Computed values

the aqueous cleavage of the Si-O bond of SiF3-OGa(OH)2(H2O) (a cluster model of a silicate of Ga) by F⁻ (3 further explicit waters, etchant at 1 mol/L, an alternative to the lowest path found, associative path) was studied in ωB97M-V/SMD//B3LYP-D4 (remark: this method missed its lab check; the metal has fewer neighbors than in many solids, so may react far more easily than its film; the metal may hold too few waters; forms with a further bridge, which can be much lower, were left out), where its Gibbs energy barrier at 25 °C (largest rise from the reactants or any minimum reached first) equals 38.4 kJ/mol. An N atom (bonded to 2 C and Zr; one of 2 alike) of intact adsorbed ZrCp(NMe2)3 on fluorinated monoclinic HfO2(-111), with 18.3 F per nm² (coverage 0.76 per nm²) was studied in PBEsol ΔSCF on r²SCAN+rVV10 geometries (remark: not checked against measurements; the surface is metastable, as it has a lower form; partly dissociated, with a bond stretched by over 18%; a bond of the surface opens), where its core-level N 1s binding-energy shift (relative to N bonded to 2 C and Zr in gaseous ZrCp(NMe2)3, a mean over 3 such atoms) equals 1.47 eV. Within r²SCAN on r²SCAN+rVV10 geometries, a C atom (in C2H6Al; bonded to 3 H and Al; one of 2 alike) of the adsorbed product of the step AlMe3 → AlMe2* + Me* on Ge(100)-p(2×2) (clean, buckled dimers) (coverage 0.78 per nm²) (remark: the product may have lower forms) is found to have a Bader charge of C (ground state) of -0.71 e, a Bader charge of C (with the core hole, counting its charge) of -1.38 e and an adsorbate's gain of Bader electrons with the core hole (which overstates the charge transfer) of 0.20. Within RPBE on rescaled r²SCAN geometries, a single F atom inserted into amorphous Ti35Al15N50 (mean over cells, most stable site half filled in equilibrium with ideal F2 gas) (remark: not checked against measurements; a cell of the glass isn't fully settled; a most stable site has a host atom moved to another place, and a lower one may have been missed; a learned potential made the glass) is found to have a log10 of the gas pressure in bar (25 °C) of -141.8, a log10 of the gas pressure in bar (100 °C) of -111.6 and a log10 of the gas pressure in bar (400 °C) of -58.0. Within HSE06+rVV10 on r²SCAN+rVV10 geometries, single Sc atom on free-standing ML h-BN with an N-rich 5-7 tilt grain boundary (N-N bonds, misorientation 21.8°) (where it lands from above, in a periodic sheet of 96 atoms) (remark: the cell has a second, opposite boundary) is found to have a highest filled level relative to the vacuum (on the atom's side) of -3.42 eV and a lowest empty level relative to the vacuum (on the atom's side) of -1.92 eV. Within PBEsol ΔSCF on r²SCAN+rVV10 geometries, a surface Al atom (bonded to 4 N, and to Ga of the adsorbate; 1.0 Å below the adsorbate-free surface's top heavy atom) beside reacted GaEt3 (split into C4H10Ga (on Al and N) and C2H5 (on Al)) on AlN(10-10) (clean surface) (coverage 1.08 per nm²) (remark: its lab check passed, but had no case like this; other products may be lower) is found to have a core-level Al 2p3/2 binding-energy shift (relative to the substrate's own line) of 0.20 eV. Within TASK on r²SCAN geometries, InGaZnO4 (R3m) doped with titanium to 4.9×10²⁰ atoms/cm³ (4% of the zinc sites) (crystal with Ga and Zn in separate layers, periodic array of neutral dopants, at the undoped r2SCAN lattice, no spin-orbit coupling) (remark: not checked against measurements) is found to have a dopant scattering potential for electrons (rms matrix element times cell volume, between states 0.50 Å⁻¹ apart and 0.80 eV from the band edge) of 42 eV Å³. Within DFT-r2SCAN, a Ge DB backed by three O atoms near the Ge(111)/GeO2 interface (5.9 Å into the amorphous GeO2 from interface 2, Fermi level at the VBM of Ge, against H2 molecules) (remark: one site in one model; not checked against measurements) is found to have a formation energy from the H-passivated site (charge 0) of 1.28 eV and a formation energy from the H-passivated site (charge -1) of 1.51 eV. the dissociation of adsorbed H2O into adsorbed OH and H on (CH3)3CN-precovered Mo(321) (3.0 (CH3)3CN per nm²) (1.67 nm² cell) was studied in r²SCAN+rVV10//rev-vdW-DF2 (remark: not checked against measurements; the layer rearranges into a lower form than its reference; the layer has a lower arrangement that the search missed; the search may have missed a lower arrangement of the layer), where its reaction energy (each species adsorbed separately) equals -1.93 eV. a single Pt adatom at a B step (with a triangular microfacet) of Al(111) was studied in transition-state theory on r²SCAN+rVV10 (remark: this method missed its lab check on barriers; the adatom is metastable, as it's lower once it enters or rearranges the surface; the prefactor is assumed, and may be tenfold off; only a scale, as the barrier is under 3 kT), where its rate per path of hopping on the terrace (250 °C) equals 1.7e+11 s⁻¹ and its rate per path of hopping on the terrace (400 °C) equals 2.9e+11 s⁻¹. Within ωB97M-V/C-PCM//B3LYP-D4, Si-N bond breaking by H2O (H3PO4-assisted, aqueous, Si3N4 cluster model Si(OH)3-NHSiF3) (3 further explicit waters, etchant at 1 mol/L, associative path) (remark: this method missed its lab check; the change with temperature is unreliable; ωB97M-V's Si-N barriers are far below those from measured etch rates) is found to have a log10 of the Eyring rate per bond in s⁻¹ (80 °C, 1 mol/L of etchant) of -1.4 and a log10 of the Eyring rate per bond in s⁻¹ (160 °C, 1 mol/L of etchant) of -0.8. Within r²SCAN with semicore states, an O atom (bonded to 3 Ga at 1.86 to 2.13 Å) in indium gallium oxide (amorphous, 1 In per 5 Ga) (defect-free, quenched sample 3) (remark: such values missed their lab check; a learned potential made the glass) is found to have a quadrupole coupling C_Q of ¹⁷O of 5.74 MHz. Within RPBE on r²SCAN+rVV10 geometries, one Cs atom on free-standing pristine monolayer InSe (remark: the same calculation in r2SCAN+rVV10 missed its lab check; may not be converged) is found to have a binding energy (at its deepest site, against the free atom, positive if bound) of 1.41 eV and an energy relative to the free atom (at the transition state for passing through) of 1.52 eV. Within DFT-r2SCAN, a freestanding nanowire (growth direction [110], diameter 1.49 nm) of Al2Au in Fm-3m (41 atoms per repeat, as Al27Au14) (remark: not checked against measurements; partly reconstructed from the ideal cut) is found to have an excess energy over the bulk crystal (0 K, surplus atoms referred to Au metal) of 0.398 eV/atom and an excess energy per nominal surface area (0 K, surplus atoms referred to Au metal) of 1.32 J/m². the gas-phase reaction between ZrCl4 and SiHCl yielding the insertion product Zr(SiHCl2)Cl3 was studied in PW6B95-D3(BJ)//ωB97X-D3(BJ) (remark: the same calculation in ωB97M-V missed its lab check on transition metals' reaction enthalpies; the bond is only partly broken in the product), where its reaction enthalpy at 298 K equals -98.3 kJ/mol. Within LC-ωPBE-D3(BJ)/SMD//B3LYP-D4 with no outer waters, the aqueous conversion of [Y(NO3)(OH)(H2O)5]⁺ (distorted dodecahedral, singlet, ligand bound by 2 O) to [Y(NO3)(OH)(H2O)4]⁺ (pentagonal bipyramidal, singlet, ligand bound by 2 O) (balanced by liquid water; ligand, in any protonation state: nitrate) (remark: not checked against measurements) is found to have a standard Gibbs energy change at 25 °C of -2.6 kJ/mol. An N atom (bonded to 2 C and Ti, and to Si of the surface; one of 3 alike) of intact adsorbed Ti(NMe2)4 on clean β-Si3N4(0001) slab (coverage 0.67 per nm²) was studied in r²SCAN ΔSCF on r²SCAN+rVV10 geometries (remark: not checked against measurements; the surface is metastable, as it has a lower form; at best metastable, as a reacted form is lower), where its core-level N 1s binding-energy shift (relative to N bonded to 2 C and Ti in gaseous Ti(NMe2)4) equals 2.45 eV, its initial-state part of the N 1s shift (relative to N bonded to 2 C and Ti in gaseous Ti(NMe2)4) equals 3.57 eV and its final-state (screening) part of the N 1s shift (relative to N bonded to 2 C and Ti in gaseous Ti(NMe2)4) equals -1.12 eV. NH3* + F* -> NH2* + HF* on Al/Cu-terminated η2 CuAl (001) (lattice parameters b < c < a) was studied in optB88-vdW//rev-vdW-DF2 (remark: the same calculation in rev-vdW-DF2 missed its lab check; a lower minimum lies just before the saddle), where its activation barrier from the separately adsorbed reactants equals 1.78 eV. An N atom (in C6H18N3O3Ti; bonded to 2 C and Ti; one of 3 alike) of the adsorbed product of the step O-Ti(NMe2)3* + O3 → O-Ti(NMe2)2(NMeCH2-OOOH)* (earlier: Ti(NMe2)4 binds at O-H and loses NMe2 as HNMe2) on hydroxylated anatase TiO2(001) slab with 4.7 terminally bound OH per nm² of surface (coverage 0.78 per nm²) was studied in r²SCAN ΔSCF on r²SCAN+rVV10 geometries (remark: its lab check passed, but had no case like this; the real surface's full reconstruction is left out; the product may have lower forms), where its core-level N 1s binding energy (from the vacuum level of the adsorbate-free surface, calibrated to one measured line) equals 403.31 eV. the precursor complex in the gas-phase ligand metathesis of Pt(CH3)2F4 with Al(CH3)3 giving Pt(CH3)3F3 and Al(CH3)2F (singlet) was studied in PBE0-D3(BJ)//ωB97X-D3(BJ) (remark: not checked against measurements), where its enthalpy at 298 K relative to the separated reactants equals -76.4 kJ/mol. Ru(Me-amd)2(CO)2 adsorbed on Ru(0001) precovered with 10.1 H per nm² (1.59 nm² cell, Me-amd: N,N'-dimethylacetamidinate) was studied in optB88-vdW//rev-vdW-DF2 (remark: the same calculation in rev-vdW-DF2 missed its lab check on clean surfaces; the search may have missed a lower arrangement of the layer), where its adsorption energy (negative if bound) equals -3.57 eV and its change in adsorption energy from the clean surface (positive if weaker) equals 1.05 eV. Within HSE06 on r²SCAN geometries, an O atom (bonded to 3 In; 2.92 Å from the defect) at an O vacancy (charge 0; the missing O was bonded to 4 In; nearest metals In at 1.7 Å, In at 2.0 Å, In at 2.3 Å, In at 2.7 Å and In at 3.4 Å) in amorphous In2O3 (remark: such values missed their lab check; a learned potential made the glass) is found to have a quadrupole coupling C_Q of ¹⁷O of 4.96 MHz. Within r²SCAN on r²SCAN+rVV10 geometries, one N2 molecule in Y2O3 glass (at one cell's bottleneck, in a ring of 4 Y and 4 O atoms, centred 1.91 Å from the nearest atom of the undisturbed glass, closest contact N to O 2.32 Å) (remark: not checked against measurements; a learned potential made the glass) is found to have a barrier to permeation (highest point of the easiest path through the glass, relative to the free gas) of 2.79 eV and a barrier to diffusion (highest point of the easiest path through the glass, relative to the lowest site) of 2.37 eV. Within DFT-PBEsol, substitutional Zr on the Ta site at the 1/2⟨111⟩ screw dislocation in Ta in Im-3m (Burgers vector 1/2⟨111⟩, line along ⟨111⟩, one defect per 8.5 Å of line) is found to have a distance from Zr to its nearest atom (in the bulk) of 2.88 Å and a Löwdin charge of Zr (in the bulk) of -0.04 e. A Co(i) center in zircon (ZrSiO4) was studied in DD-RSH-CAM (remark: a lower state may be missing; this method missed its lab check), where its lowest stable charge equals -2 e. Within DFT-r2SCAN, Ta on Si's site in NiSi2 in Fm-3m (remark: not checked against measurements) is found to have a solution energy (against bulk Ta and bulk Si) of 0.81 eV. the reaction Rh(EtCp)(cod)* → Rh(cyclo[CCH2CH2CHCHCH2CH2CH])(EtCp)* + H* on Rh(211) precovered with 1.1 (EtCp) per nm² (1.78 nm² cell, cod: 1,5-cyclooctadiene) was studied in rev-vdW-DF2 (remark: this method missed its lab check on clean surfaces' barriers; an adsorbate's ring lies on the surface, and has nearly left its metal; DFT didn't follow the whole path), where its activation barrier from the adsorbed reactant equals 0.37 eV. Within B3LYP-D4/C-PCM with no outer waters, aqueous [As(C3H2O4)(OH)2]⁻ (seesaw, singlet, ligand bound by 2 carboxyl O; ligand, in any protonation state: malonate) is found to have a highest harmonic wavenumber of 3734 cm-1. the homogeneous gas-phase protolytic reaction between Sn(CH3)4 and N2H4 producing Sn(NH2NH)(CH3)3 and CH4 was studied in PW6B95-D3(BJ)//ωB97X-D3(BJ), where its reaction enthalpy at 298 K equals -23.5 kJ/mol. Within r²SCAN+rVV10 on rescaled r²SCAN geometries, one O atom captured by the C monovacancy in Ta2C in P-3m1 (O next to 6 Ta) (remark: not checked against measurements) is found to have a binding energy of interstitial O to the vacancy (positive if they attract, without zero-point energy) of 2.51 eV and a binding energy of interstitial O to the vacancy (positive if they attract, with zero-point energy from r2SCAN) of 2.56 eV. An O atom (bonded to 2 In and 2 Zn; 3.96 Å from the defect) at an O vacancy holding one H (charge +1; as H on metal; the missing O was bonded to 1 In and 3 Zn; nearest metals Zn at 2.1 Å, Zn at 2.2 Å, Zn at 2.4 Å, In at 2.4 Å and Zn at 3.1 Å) in indium zinc oxide (amorphous, 1 In per 5 Zn) was studied in DFT-r2SCAN (remark: not checked against measurements; a learned potential made the glass; without the cell's charged background, about 0.2 eV higher per unit of positive charge; with the core hole its sign may differ), where its initial-state O 1s binding-energy shift (relative to its element's mean in the defect-free film) equals 0.25 eV and its initial-state O 1s binding-energy shift (relative to the same atom without the defect) equals 0.46 eV. an O vacancy near the interface of SiO2 on Si0.75Ge0.25(110) strained to Si (2.6 Å into the amorphous SiO2 from interface 2, at a site bonded to 2 Si) was studied in TASK (remark: one site in one model; shallow levels aren't counted), where its stable charge across the gap of Si0.75Ge0.25 equals 0.00 e.